PBE0-D3(BJ)//ωB97X-D3(BJ) run on gas-phase dissociative electron attachment e⁻ + Mo(CO)4(CNMe) → Mo(CO)4 + CNMe⁻ (as loosely held pieces), CNMe: methyl isocyanide (remark: not checked against measurements) finished: thermochemical threshold energy at 0 K = 2.20 eV
CCSD(T)//ωB97X-D3(BJ) run on electron-induced loss of a singly charged bromine cation from gas-phase SbBr3 leaving neutral SbBr2 and 2 free electrons (remark: not checked against measurements) finished: thermochemical threshold energy at 0 K = 14.38 eV
PBE0-D3(BJ)//ωB97X-D3(BJ) run on electron-induced loss of a singly charged hydrogen cation from gas-phase InH2F leaving neutral InHF and 2 free electrons (remark: not checked against measurements) finished: thermochemical threshold energy at 0 K = 16.43 eV
r2SCAN-D4//ωB97X-D3(BJ) run on electron-induced loss of a singly charged fluorine cation from gas-phase AlFI leaving neutral AlI and 2 free electrons (remark: not checked against measurements) finished: thermochemical threshold energy at 0 K = 22.49 eV
B2GP-PLYP-D3(BJ)//ωB97X-D3(BJ) run on the gas-phase ion-pair formation e⁻ + SiMe2(OiPr) → SiMe(OiPr)⁺ + CH3⁻ + e⁻ (remark: not checked against measurements) finished: thermochemical threshold energy at 0 K = 9.84 eV
ωB97M-V//ωB97X-D3(BJ) run on gas-phase dissociative ionization e⁻ + BMe2Et → BMe2 + C2H5⁺ + 2 e⁻ (remark: not checked against measurements) finished: thermochemical threshold energy at 0 K = 12.31 eV
B2GP-PLYP-D3(BJ)//ωB97X-D3(BJ) run on gas-phase dissociative electron attachment e⁻ + BuPO3H2 → CH3CHCH2CH2P(O)(OH)2 + H⁻, parent molecule: butylphosphonic acid (remark: not checked against measurements) finished: thermochemical threshold energy at 0 K = 3.59 eV
CCSD(T)//ωB97X-D3(BJ) run on the gas-phase ion-pair formation e⁻ + Ge(OMe) → Ge⁻ + OCH3⁺ (rearranged) + e⁻ (remark: not checked against measurements) finished: thermochemical threshold energy at 0 K = 9.57 eV
ωB97M-V//ωB97X-D3(BJ) run on the gas-phase dissociative electron attachment e⁻ + RuF5 → RuF4 + F⁻ (remark: not checked against measurements) finished: thermochemical threshold energy at 0 K = -0.85 eV
CCSD(T)//ωB97X-D3(BJ) run on electron-induced heterolysis MnO(OH)2 → MnO(OH)⁺ + OH⁻ in the gas phase (remark: not checked against measurements; some of this molecule's thresholds have a large triples correction; spin-contaminated) finished: thermochemical threshold energy at 0 K = 10.99 eV
ωB97M-V//ωB97X-D3(BJ) run on Br atom elimination from CoOBr upon gas-phase electron capture to leave the CoO⁻ anion (remark: not checked against measurements; a ground state's spin is unsure) finished: thermochemical threshold energy at 0 K = 1.79 eV
B2GP-PLYP-D3(BJ)//ωB97X-D3(BJ) run on gas-phase dissociative electron attachment e⁻ + TaCl(NMe2) → TaCl + NMe2⁻ (remark: not checked against measurements; a ground state's spin is unsure; spin-contaminated) finished: thermochemical threshold energy at 0 K = 3.94 eV
ωB97M-V//ωB97X-D3(BJ) run on gas-phase dissociative ionization e⁻ + SiH(NHtBu)2 → Si(NHtBu)2 + H⁺ + 2 e⁻ (remark: not checked against measurements) finished: thermochemical threshold energy at 0 K = 15.04 eV
PBE0-D3(BJ)//ωB97X-D3(BJ) run on LuO⁺ formation from gas-phase LuOCl (e⁻ + LuOCl → LuO⁺ + Cl + 2e⁻) (remark: not checked against measurements) finished: thermochemical threshold energy at 0 K = 11.24 eV
r2SCAN-D4//ωB97X-D3(BJ) run on gas-phase dissociative electron attachment e⁻ + IrMeF → IrF⁻ + CH3 (remark: not checked against measurements; a ground state's spin is unsure) finished: thermochemical threshold energy at 0 K = 0.99 eV
r2SCAN-D4//ωB97X-D3(BJ) run on gas-phase dissociative ionization e⁻ + GaMe(vinyl) → GaMe⁺ + C2H3 + 2 e⁻ (remark: not checked against measurements) finished: thermochemical threshold energy at 0 K = 9.48 eV
r2SCAN-D4//ωB97X-D3(BJ) run on electron-induced loss of a singly charged sulfur cation from gas-phase MoSF4 leaving neutral MoF4 and 2 free electrons (remark: not checked against measurements) finished: thermochemical threshold energy at 0 K = 14.62 eV
B2GP-PLYP-D3(BJ)//ωB97X-D3(BJ) run on gas-phase dissociative electron attachment e⁻ + GeEtCl → GeEt⁻ + Cl (remark: not checked against measurements) finished: thermochemical threshold energy at 0 K = 3.34 eV
ωB97M-V//ωB97X-D3(BJ) run on the gas-phase dissociative electron attachment e⁻ + Hf(NH2)2(NMe2)2 → Hf(NH2)(NMe2)2 + NH2⁻ (remark: not checked against measurements) finished: thermochemical threshold energy at 0 K = 3.98 eV
ωB97M-V//ωB97X-D3(BJ) run on gas-phase dissociative ionization e⁻ + Ti(OiPr) → Ti + OiPr⁺ (rearranged) + 2 e⁻ (remark: not checked against measurements; a ground state's spin is unsure) finished: thermochemical threshold energy at 0 K = 9.43 eV
CCSD(T)//ωB97X-D3(BJ) run on electron-induced heterolysis SiF2(OH)2 → SiF2(OH)⁺ + OH⁻ in the gas phase (remark: not checked against measurements) finished: thermochemical threshold energy at 0 K = 12.40 eV
PBE0-D3(BJ)//ωB97X-D3(BJ) run on gas-phase dissociative electron attachment e⁻ + PtMe → Pt⁻ + CH3 (remark: not checked against measurements) finished: thermochemical threshold energy at 0 K = 1.07 eV
ωB97M-V//ωB97X-D3(BJ) run on RuF2⁺ formation from gas-phase RuF3 (e⁻ + RuF3 → RuF2⁺ + F + 2e⁻) (remark: not checked against measurements) finished: thermochemical threshold energy at 0 K = 13.48 eV
ωB97M-V//ωB97X-D3(BJ) run on F⁻ + OsO2⁺ ion-pair channel of gas-phase OsO2F under electron impact (remark: not checked against measurements; spin-contaminated) finished: thermochemical threshold energy at 0 K = 11.67 eV